Calculated properties

crystal  space group  functional  remark  mixing energy relative to Co3InN and Co3InC in the Pm-3m structure [meV/atom]
C1 Co6 In2 N1  Fm-3m  PBEsol+SOC  doubtful: it includes the strain energy of another functional's geometry  14.65